CdMgSSe (P3m1, trigonal), -1.5% biaxial strain in the (0001) plane
functional: PBEsol
strain energy: 3.335 meV atom⁻¹
⟨σ_∥⟩ (tension positive): -1.327 GPa

YLi2RbCl6 (R-3, rhombohedral), +3.6% shear strain between [0001] and [1-100]
functional: PBEsol
strain energy: 0.624 meV atom⁻¹
shear stress component: 0.196 GPa

Hg4ZnS5 (I-4m2), +1% uniaxial strain along [100]
functional: Stillinger-Weber (force field)
strain energy: 0.558 meV atom⁻¹
σ (uniaxial, tension positive): 0.736 GPa

Mg4K2Cs2SbAs3 (I4mm, tetragonal), -1.5% biaxial strain in the (001) plane
functional: optB88-vdW
strain energy: 2.312 meV atom⁻¹
⟨σ_∥⟩ (tension positive): -0.812 GPa

ZrSn2S3Se3 (P3m1), +1% biaxial strain in the (0001) plane, other dimensions held
functional: r²SCAN+D3(BJ)-ATM
strain energy: 2.343 meV atom⁻¹
⟨σ_∥⟩ (tension positive): 1.480 GPa

Ga5Al2P3Sb4 (R3m), -1.5% biaxial strain in the (0001) plane
functional: HSE12s+SOC
strain energy: 5.420 meV atom⁻¹
⟨σ_∥⟩ (tension positive): -2.357 GPa

Cs3K2AuSb2 (R-3m), +2.4% biaxial strain in the (0001) plane
functional: r²SCAN+D3(BJ)
strain energy: 6.071 meV atom⁻¹
⟨σ_∥⟩ (tension positive): 0.956 GPa

Ag2KCsO4 (C2, monoclinic), -3% biaxial strain in the (001) plane, other dimensions held
functional: r²SCAN+D3(BJ)
strain energy: 7.767 meV atom⁻¹
⟨σ_∥⟩ (tension positive): -2.039 GPa

Ga4InP2As3 (R3m, rhombohedral), +2.4% biaxial strain in the (0001) plane, other dimensions held
functional: r²SCAN+rVV10+SOC
strain energy: 14.43 meV atom⁻¹
⟨σ_∥⟩ (tension positive): 4.034 GPa

Cu4Pd (I4/m, tetragonal), +0.75% uniaxial strain along [001]
functional: MEAM (force field)
strain energy: 0.162 meV atom⁻¹
σ (uniaxial, tension positive): 0.586 GPa

CsRb2MgBr5 (Immm), +1.5% biaxial strain in the (100) plane, other dimensions held
functional: r²SCAN+D3(BJ)
strain energy: 2.228 meV atom⁻¹
⟨σ_∥⟩ (tension positive): 0.623 GPa

B2NAs (P-4m2, tetragonal), -0.8% uniaxial strain along [001]
functional: r²SCAN+rVV10
strain energy: 0.840 meV atom⁻¹
σ (uniaxial, tension positive): -3.349 GPa

Ta2O5 (Cmmm), +3.6% shear strain between [100] and [010]
functional: r²SCAN
strain energy: 0.839 meV atom⁻¹
shear stress component: 0.558 GPa

Bi2S2Se (R-3m, rhombohedral), +1.6% uniaxial strain along [1-100], other dimensions held
functional: PET-OMat-S+D3(BJ) (machine-learned potential)
strain energy: 1.610 meV atom⁻¹
σ (uniaxial, tension positive): 1.201 GPa

LaFBr2 (P63/mmc), -0.75% uniaxial strain along [11-20]
functional: rVV10
strain energy: 0.333 meV atom⁻¹
σ (uniaxial, tension positive): -0.528 GPa

B7NP6 (I-4m2, tetragonal), -3.6% uniaxial strain along [001]
functional: PBEsol
strain energy: 14.51 meV atom⁻¹
σ (uniaxial, tension positive): -11.73 GPa

BaCu2HfS4 (I222), +2.4% uniaxial strain along [100], other dimensions held
functional: PET-OMat-S (machine-learned potential)
strain energy: 3.234 meV atom⁻¹
σ (uniaxial, tension positive): 1.699 GPa

RuTi2Si2 (Immm, orthorhombic), +1.6% biaxial strain in the (001) plane
functional: PET-OMat-S (machine-learned potential)
strain energy: 9.390 meV atom⁻¹
⟨σ_∥⟩ (tension positive): 5.998 GPa

Ag2O3 (disilver trioxide) (Fdd2, orthorhombic), -1% biaxial strain in the (100) plane
functional: PBEsol
strain energy: 1.289 meV atom⁻¹
⟨σ_∥⟩ (tension positive): -1.685 GPa

SnCdCu2S2Se2 (C2, monoclinic), +0.75% biaxial strain in the (001) plane
functional: LDA
strain energy: 0.629 meV atom⁻¹
⟨σ_∥⟩ (tension positive): 0.651 GPa

Zr3S2Se4 (R3, rhombohedral), +2% uniaxial strain along [0001], other dimensions held
functional: PET-OMat-S+D3(BJ) (machine-learned potential)
strain energy: 1.400 meV atom⁻¹
σ (uniaxial, tension positive): 0.885 GPa

ordered ZnS0.5Te0.5 (P3m1, trigonal), +2% uniaxial strain along [11-20]
functional: MACE-MPA-0 (machine-learned potential)
strain energy: 1.561 meV atom⁻¹
σ (uniaxial, tension positive): 1.000 GPa

Al3Ga2PSb4 (R3m, rhombohedral), +4.5% shear strain between [0001] and [11-20]
functional: r²SCAN
strain energy: 5.485 meV atom⁻¹
shear stress component: 1.430 GPa

RaLi2GeSe4 (I-42m, tetragonal), -0.8% biaxial strain in the (001) plane
functional: PBEsol
strain energy: 0.679 meV atom⁻¹
⟨σ_∥⟩ (tension positive): -0.530 GPa